Simulation summary

Formula	Symmetry	System	Method	Remark	Result
isolated system of one neutral barium atom and one neutral thallium atom	-	zero of energy at infinitely separated atoms, lowest electronic state obtained	scalar-relativistic r²SCAN	not checked against measurements; lacks spin-orbit coupling, which matters here	energy relative to the separated atoms at R = 2 Å 8.714 eV; energy relative to the separated atoms at R = 2.2 Å 4.016 eV; energy relative to the separated atoms at R = 2.4 Å 1.359 eV; energy relative to the separated atoms at R = 2.6 Å -0.074 eV; energy relative to the separated atoms at R = 2.8 Å -0.788 eV
a-InGaZnO (In:Ga:Zn = 1:1:4)	-	In atom (bonded to 6 O; 3.64 Å from the defect) at an O vacancy holding one H (charge +1; as H on metal; the missing O was bonded to 1 Ga and 2 Zn; nearest metals Zn at 1.9 Å, Ga at 1.9 Å, Zn at 2.3 Å, Zn at 3.5 Å and In at 3.6 Å)	r²SCAN	not checked against measurements; a learned potential made the glass; without the cell's charged background, about 0.2 eV higher per unit of positive charge; with the core hole its sign may differ	In 1s binding energy shift without final-state effects, relative to the In average in the defect-free film 0.05 eV; initial-state In 1s core-level shift (CLS) from the same atom's binding energy in the pristine structure 0.03 eV
monoclinic HfO2	P21/c, #14	N in an interstitial position (N(i)), charge 0, spin 1/2, about C1 symmetry, nucleus: O with 3 Hf at 2.04 to 2.11 Å, 3.18 Å from the atom with the most spin	DD-PBE0 on HSE06 geometries	the sign means little, as η is near 1	¹⁷O quadrupole coupling constant 1.01 MHz
InGaZnO4 with an amorphous structure	-	O atom (bonded to 2 In, 1 Ga and 1 Zn; to 1 In, 1 Ga and 1 Zn without the defect; 2.72 Å from the defect) at interstitial H (charge -1; as H on metal; nearest metals Zn at 1.8 Å, In at 1.8 Å, In at 2.6 Å, In at 3.2 Å and Ga at 3.3 Å)	r²SCAN	not checked against measurements; a learned potential made the glass; usually not the lowest form at this charge; includes a lasting rearrangement of the glass; without the cell's charged background, about 0.2 eV higher per unit of positive charge; with the core hole its sign may differ	O 1s binding energy shift without final-state effects, relative to the O average in the defect-free film -0.27 eV; initial-state O 1s core-level shift (CLS) from the same atom's binding energy in the pristine structure -0.32 eV
substitutional Ti at the Ni site 0.7 Å below the Si-terminated NiSi2(111) surface	-	-	rev-vdW-DF2	this method missed its lab check on pure metals	Ti-on-Ni substitutional formation energy E_form with chemical potentials from the elemental solids (Ni ferromagnetic) 1.03 eV
aqueous half-reaction [VO(OH)(H2O)4]²⁺ + e⁻ ⇌ [VO(OH)(H2O)4]⁺	-	-	ωB97M-V/C-PCM//B3LYP-D4 with no outer waters and a literature proton hydration energy	the same calculation in ωB97M-V/SMD missed its lab check	E° vs SHE 2.21 V
zinc blende GaN with Ca on 33.3% of the cation sites and Ta on 16.7% of the cation sites	-	stress-free, one quasi-random Ga24Ca16Ta8N48 cell	r²SCAN	not checked against measurements	lattice parameter a 4.809 Å
a-InZnO (In:Zn = 1:2)	-	In atom (bonded to 6 O; 3.83 Å from the defect) at an O vacancy holding one H (charge -1; as H on metal; the missing O was bonded to 1 In and 2 Zn; nearest metals Zn at 1.8 Å, Zn at 2.0 Å, In at 2.2 Å, In at 3.2 Å and Zn at 3.3 Å)	HSE06 on r²SCAN geometries	such values missed their lab check, which had only other elements; a learned potential made the glass; it may ionize in a larger cell; metals trap two of the electrons, and in HSE06 such forms are almost never as stable as charge +1	¹¹⁵In quadrupole coupling C_Q (eQV_zz/h) 134 MHz
Si	-	Ru in an interstitial position (Ru(i)), charge 0, spin 1, about Td symmetry, nucleus: Ru with 10 Si at 2.43 to 2.74 Å, part of the defect and with the most spin	DD-PBE0 on HSE06 geometries	not checked against measurements	¹⁰¹Ru quadrupole coupling constant CQ 0.00 MHz
α-PbO2-type (TiO2)_8 cell with In occupying 2 and Sb occupying 2 of the Ti positions	-	most stable of the configurations tested, unstressed C2/c structure	r²SCAN+rVV10	not checked against measurements; the α-PbO2-type cell's phonons weren't tested	shortest crystallographic axis length 4.637 Å; middle lattice parameter 5.074 Å; longest cell parameter 5.615 Å; Vf.u. 33.02 Å3; greatest distance of any atom from its ideal site 0.28 Å
perovskite CaZrO3	-	(111) film at +2% biaxial strain, space group P21/c, pseudocubic axes a ≤ b ≤ c	DFT-LDA	the same calculation in PBEsol on the r2SCAN+rVV10 structure missed its lab check	electronic contribution to the permittivity along a 4.71; high-frequency dielectric constant along b 4.71; clamped-ion dielectric constant in the c direction 4.64
MoOCl4 adsorbed on hydroxylated α-quartz SiO2(0001) with 9.7 geminal OH groups per nm²	-	intact molecule, surface coverage 0.70 nm^-2	ωB97M-V//r²SCAN+rVV10	the same calculation in r2SCAN+rVV10 missed its lab check	adsorption energy (negative if bound) -0.84 eV
ZnSe	F-43m, #216	shear displacement of 1/2[1-10] across the (110) slip plane	r²SCAN	not checked against measurements; the true top may lie between two points	unstable stacking energy, atoms relaxed laterally as well as along the fault normal 775 mJ/m²; fractional slip displacement at the energy maximum, with lateral as well as normal relaxation 0.5
Ru	P63/mmc, #194	substitutional Mo solute on the Ru site at the (0001) deformation fault (I2)	RPBE on r²SCAN geometries	not checked against measurements	segregation energy at the site closest to the fault plane (negative = bound) -0.037 eV
ScAl3	Pm-3m, #221	hydrogen atoms inserted at random interstitial positions, 12.0 per 100 lattice sites, initial site selected by a machine-learning potential	r²SCAN on PBEsol geometries	the interstitials may not be on their most stable site	density of states at the Fermi level 0.31 states/(eV atom)
oxygen vacancy near the a-HfO2/a-InGa3Zn2O8 interface	-	a-InGa3Zn2O8 side, 4.0 Å from interface 2, local coordination 1 Ga + 3 In	HISS	one site in one model; shallow levels aren't counted; includes a wider rearrangement of the stack; a lower structure may be missing	equilibrium charge state for EF = E_VBM of a-InGa3Zn2O8 2 e; stable charge state at the CBM of amorphous InGa3Zn2O8 0.00 e
plasma-free ALD of Mo metal on Mo(110) by successive pulses of MoF5, CH3CH2I and H2	-	doses: 10 Pa for 2 s then 100 Pa for 10 s then 100 Pa for 10 s, with 5 s purges	a mean-field microkinetic model on r²SCAN+rVV10//rev-vdW-DF2 (worse than guessing on published processes)	this model missed its lab check; no growth of Mo; that may be false, as this functional puts deposition too far uphill	net growth per cycle (GPC) of Mo at 100 °C 0.00 atoms/nm²
monoclinic (P21/c) Hf0.5Zr0.5O2	-	clamped to the polar phase's (101) plane at +2% biaxial strain, in its own lowest orientation, one quasi-random Hf16Zr16O64 cell	DFT-LDA	not checked against measurements	εr^S (static, mean) 18.8; static permittivity normal to the film (at fixed strain, with its long axis at about 45° to the film's normal, its twofold axis in the film's plane and the normal within its obtuse angle) 20.6; ⟨ε∞⟩ 5.30; ε_min^S (static, smallest principal value) 16.7; intermediate principal component of the static permittivity tensor (clamped) 18.5; highest principal static relative permittivity at constant strain 21.3
the aqueous oxidation of the Si-Si bond of Si(SiH3)2(OH)-SiH3 (a cluster model of silicon) by H2O2	-	2 further explicit waters, etchant at 1 mol/L, multistep oxidation	r²SCAN-D4/SMD//B3LYP-D4	this method missed its lab check; in ωB97M-V/SMD it lies below a neighboring minimum, so is no barrier from that side	free energy of activation from the separated reactants to the first transition state at 25 °C (Si–O bond formation with 2 hydrogen transfers) 69.7 kJ/mol
oxygen vacancy near the a-HfO2/a-In3GaZn2O8 interface	-	5.1 Å into the amorphous HfO2 from interface 1, total charge +2, reaction: H in the O vacancy + H on a nearby anion → the vacancy + H2	r²SCAN + harmonic transition-state theory	one path at one site in one model; only H's modes are counted; no tunnelling; not checked against measurements	ratio of reverse rate constants for H and D, kr(H)/kr(D), at 125 °C 2.8; ratio of reverse rate constants for H and D, kr(H)/kr(D), at 400 °C 2.2
Sc-doped AlN in the planar-constrained layered hexagonal phase (50% overall cation substitution, dopants only in every other (0001) plane)	-	no applied stress or strain, modeled with an Al24Sc24N48 cell	GGA-PBEsol	not checked against measurements	energy relative to the wurtzite phase 34.8 meV per formula unit
ordered Hf0.5Zr0.5O2	Pc, #7	N–Mg defect pair (N(O)–Mg(Hf)), polar orthorhombic phase, Hf and Zr in alternate (001) planes, charge -1, on the O site with 2 Hf at 2.04 to 2.14 Å and 1 Zr at 2.17 Å, atom: O with 1 N at 1.52 Å, 1 Mg at 1.97 Å and 1 Zr at 2.12 Å, 1.5 Å from the defect	HSE06 ΔSCF on r²SCAN geometries	such values missed their lab check	O 1s BE shift referenced to the same crystallographic site in the pristine host 1.08 eV; O 1s BE shift referenced to the mean over O sites in the pristine host 0.84 eV
bare β-Si3N4(0001)	-	reaction MeOH → OMe* + H* (dissociative adsorption), calculated in a cell of 1.50 square nanometers	HSE06-D3(BJ)//r²SCAN+rVV10	not checked against measurements	reactant adsorption energy (negative if bound) -1.70 eV; reaction energy relative to the separated reactants -3.44 eV; reaction energy (from the separated reactants to the product, at the best site found) -3.98 eV
O-deficient site (V_O) with 2 H added, close to the a-Al2O3/a-InGaZn4O7 interface	-	0.2 angstroms inside the Al2O3 (amorphous) from interface 1	r²SCAN	one site in one model; a nearby site is lower; a lower state of another sort isn't counted; not checked against measurements	−ΔE for the capture of 2 free H atoms, with q = +1 before and after capture 3.70 eV